{"formula": "BaSrGa6AlIn", "sg": "Imm2", "xc": "DFT-r2SCAN", "average distance between In and its 5 nearest neighbours [Å]": 2.775}